First-principles data

formula  symmetry  theory  computed energy band gap [eV]
rhombohedral ordered AlAs0.5Sb0.5  R3m, No. 160  DFT-PBEsol  0.56